DFT results

* InAl3N3As (P3m1), +3% biaxial strain in the (0001) plane: DFT (PBEsol) lattice constant a 3.481 Å, lattice constant c 11.25 Å, density 4.399 g/cm³, mean distance to the nearest neighbour 2.013 Å, shortest distance from In to its first shell of neighbours 2.143 Å, longest distance from In to its first shell of neighbours 2.219 Å
* Hf2Zr5N7 (C2/m), C2/m order with 38% unlike pairs: r2SCAN meta-GGA lattice constant a 10.74 Å, lattice constant b 3.225 Å, lattice constant c 9.676 Å, density 9.076 g/cm³, mean distance to the nearest neighbour 2.257 Å, β of the conventional cell 95.78 °